DFT results

At the DFT-LDA level, wz-AlN:Mg,Ti with 8.33% Mg and 8.33% Ti as percentages of all cation sites ((0001) film, -1% biaxial strain, one Al40Mg4Ti4N48 SQS, lowest-barrier unconstrained switching path found, 48 f.u.) (remark: not checked against measurements) shows a switching barrier of 84.5 meV per formula unit.